Formula, Symmetry, Case, Method, Remark, Result
ordered Mg0.5Zn0.5O, Cm, uniaxially strained by -3% along [100], rigid-ion Morse (force field), -, "energy relative to the unstrained cell 2.412 meV/atom; uniaxial stress, positive in tension -1.867 GPa"
Ti3W2VN6, Amm2, -, PET-OMat-S (machine-learned potential), without LO-TO splitting, highest zone-center phonon frequency 668 cm⁻¹
Fe2Co3Pd3, P4mm, -, LAK, -, volume 13.7 Å³ per atom
Ga5AlAs6, P3m1, "+2.4% biaxial strain in the (0001) plane, other dimensions held", DFT (PBEsol), -, "energy relative to the unstrained cell 13.11 meV/atom; mean in-plane stress, positive in tension 3.761 GPa"